First-principles data

We ran r²SCAN on La1 N1 Pb1 (space group P4/nmm) and found that its calculated band gap is 0.00 eV.
When Ag1 Ba1 Sc1 Se3 (space group P2₁/m) (-0.8% biaxial strain in the (001) plane) is calculated with r²SCAN, the calculated band gap is 0.91 eV.
When Fe2 Pt1 V3 (space group P3m1) (on the lattice of Mn3Fe2Pt) is calculated with OFR2, the calculated band gap is 0.00 eV.
When B1 C1 Co2 Rh2 Y4 (space group I4/mmm) is calculated with r²SCAN, the calculated band gap is 0.00 eV.